First-principles data

Crystal  Symmetry  Case  Functional  Remark  Result
rhombohedral Cu₄HfTe₄  R3m  -  r2SCAN+rVV10  -  shear modulus 25 GPa; Young's modulus 64 GPa
CuCdAlS3  Cm  -  HSE06 hybrid DFT  -  net spin moment 0.0 μB/atom
tetragonal La₂ZnBi₄  P-4m2  -  r2SCAN meta-GGA  -  shear modulus 30 GPa; Young's modulus 75 GPa
calcite-type aluminium orthoborate  -  -  the study of doping limits (r2SCAN, against HSE06's band edges)  -  n-type Fermi-level pinning position below the conduction band edge 1.77 eV; Fermi-level limit for hole doping, measured upward from the top of the valence band 0.56 eV
trigonal Sn₂Sb₂Se₅  P-3m1  -  HSE06+D3  -  volume 26 Å³/atom
rhombohedral Sr₃Ga₂O₆  R-3c  -  r2SCAN meta-GGA  -  heat of formation -2.6 eV atom⁻¹
tetragonal Pd₄Se(201) surface  P-42₁c  -  r2SCAN+rVV10  -  specific surface energy 1.5 J m-2
hexagonal BaCu₂Zn₃(11-21) surface  P6/mmm  -  r2SCAN+rVV10  -  work function φ 2.8 eV
tetragonal Pd₅InSi(112) surface  P4/mmm  slab: large  BEEF-vdW, on RPBE's structures  -  H adsorption energy (BEEF-vdW) -0.31 eV; S adsorption energy (BEEF-vdW) -0.97 eV; E_ads(H) − E_ads(S) (BEEF-vdW) 0.67 eV
triclinic Bi₁₆Ti₁₅SiO₅₆  P-1  -  r2SCAN meta-GGA  -  ρ_calc 7.42 g/cm^3; E_hull (compound itself excluded from the hull) 51 meV/atom; cohesive energy 5.45 eV atom⁻¹
rhombohedral Pr₃HoO₆  R-3  -  HSE06 hybrid DFT  4f levels left out  calculated smallest direct band-gap energy E_g,dir 5.46 eV; calculated band gap including spin-orbit coupling 5.40 eV
o-MoRuP  -  -  r2SCAN+rVV10  -  net spin moment 0.0 μB/atom